{"compound": "polar orthorhombic hafnium dioxide", "space_group": "No. 29", "system": "complex formed by a magnesium-on-hafnium substitution and a magnesium-on-hafnium substitution", "method": "PBE0", "remark": "the host may rearrange around Mg_Hf–Mg_Hf(0)", "transition level above valence band (0/-2) [eV]": 1.72}
{"compound": "Sc3Ga5O12", "space_group": "No. 230", "system": "nitrogen-on-oxygen substitution", "method": "hybrid DFT (HSE06)", "remark": "further charges may be stable", "transition level above valence band (+3/+2) [eV]": 1.01, "transition level below conduction band (+3/+2) [eV]": 4.43, "transition level above valence band (+2/+1) [eV]": 1.71, "transition level below conduction band (+2/+1) [eV]": 3.73, "transition level above valence band (+1/-1) [eV]": 2.29, "transition level below conduction band (+1/-1) [eV]": 3.16}
{"compound": "RbLaW2O8 (rubidium lanthanum tungstate)", "space_group": "No. 12", "system": "nitrogen-on-oxygen substitution, 4i Wyckoff site with reduced coordinates (0.49, 0, 0.65)", "method": "DD-RSH-CAM", "remark": "further charges may be stable", "transition level above valence band (+3/+1) [eV]": 2.47, "transition level below conduction band (+3/+1) [eV]": 4.23, "transition level above valence band (+1/0) [eV]": 2.65, "transition level below conduction band (+1/0) [eV]": 4.05, "transition level above valence band (0/-1) [eV]": 3.35, "transition level below conduction band (0/-1) [eV]": 3.35}
{"compound": "MgHgSn2P4", "space_group": "I-4", "system": "interstitial H", "method": "r2SCAN+rVV10 with HSE06 band edges", "transition level above valence band (+1/-1) [eV]": 1.22, "transition level below conduction band (+1/-1) [eV]": 0.12}